Simulation summary

| crystal | symmetry | case | method | remark | result | experimental value |
|---|---|---|---|---|---|---|
| Ba4PbBi3O12 (barium lead bismuth oxide) | C2/m | - | DFT-r2SCAN | - | volume 16.4 Å³ per atom | - |
| NaF | F-43m | - | DFT-r2SCAN | - | shear modulus 7 GPa; Young's modulus 18 GPa | NaF (Fm-3m): Young's modulus 76 GPa; NaF (NaCl structure, Fm-3m): shear modulus 31.16 GPa (polycrystal, 298 K, Voigt-Reuss-Hill average of single-crystal constants, from single-crystal elastic constants) |
| wurtzite BeSe | P63mc | - | r2SCAN+rVV10 | - | density 4.25 g/cm³; energy above competing phases 8 meV/atom; cohesive energy 4.23 eV/atom | BeSe (F-43m): cohesive energy 725 kJ/mol (heats of formation); BeSe (sphalerite, F-43m): density 4.315 g/cm³ |
| β-tungsten monoboride | Cmcm | isolated Ti solute atom | DFT-r2SCAN | - | heat of solution of Ti -2.49 eV; heat of solution of Ti at saturation -0.16 eV; change of volume by one atom of Ti -0.7 Å³ | - |
| InGa7N8 (indium gallium nitride) | F-43m | neutral vacant N site | DFT-r2SCAN | unsure | change of the net moment by a vacancy 0.00 μB | - |
| HfZr4N6 (hafnium zirconium nitride) | Cmcm | isolated O solute atom | DFT-r2SCAN | - | heat of solution of O on N's site -3.78 eV; heat of solution of O on N's site at saturation 0.46 eV; change of volume by one atom of O on N's site -0.4 Å³ | - |
| Hf2Te3 | R-3 | - | r2SCAN+rVV10 | - | shear modulus 40 GPa; Young's modulus 99 GPa | - |
| YNiRh2B (yttrium nickel rhodium boride) | P4/mmm | - | DFT-r2SCAN | - | shear modulus 82 GPa; Young's modulus 215 GPa | - |
| Zn4BeS5 (zinc beryllium sulfide) | I-4 | - | DFT-r2SCAN | - | volume 18.4 Å³ per atom | - |
| Sc3SnB | Pm-3m | (210) surface | r2SCAN+rVV10 | - | surface energy 1.95 J/m² | - |
| Th2C | Fd-3m | - | DFT-r2SCAN | - | energy of formation -0.25 eV per atom | - |
| Ca2Ni3Si2 (calcium nickel silicide) | Pmma | - | DFT-r2SCAN | - | bulk modulus 89 GPa | - |
| Cd5TeS4 | I-4 | - | DFT-r2SCAN | - | bulk modulus 55 GPa | - |
| Sc5Zr5Ga6 intermetallic | Cm | - | DFT-r2SCAN | - | energy of formation -0.58 eV per atom | - |
| NaHf4N5 | Immm | - | DFT-r2SCAN | - | energy of formation -1.73 eV per atom | - |
| LaAg(CO3)2 | C2/c | (22-1) surface | HSE06, as a correction to r2SCAN+rVV10 | - | ionisation energy by HSE06 at the most stable face 7.24 eV; electron affinity by HSE06 2.26 eV | - |
| Ac5Ir2O12 (actinium iridium oxide) | C2/m | (001) surface | DFT-r2SCAN | - | ionization potential 5.10 eV | - |
| V16TeSe15 | Fmm2 | - | DFT-r2SCAN | - | volume 18.7 Å³ per atom | - |
| CdZn4Se4S | I-4 | - | DFT-HSE06 | - | calculated least direct gap 2.38 eV; calculated band gap with spin-orbit coupling 2.26 eV | - |
| Nd2MnRhO6 (neodymium manganese rhodium oxide) | P21/c | - | DFT-r2SCAN | - | volume 12.0 Å³ per atom | - |
| Sr2(O2)F2 | C2/m | - | DFT-r2SCAN | - | calculated least direct gap 3.71 eV | - |
| Na2HoMoO4(PO4) | Ibca | - | DFT-HSE06 | 4f levels left out | calculated band gap 5.75 eV | - |
| RuRh intermetallic | P-3m1 | - | DFT-r2SCAN | - | bulk modulus 306 GPa | - |
| Hf2CoGe2 (hafnium cobalt germanide) | C2/m | - | DFT-r2SCAN | - | energy of formation -0.64 eV per atom | - |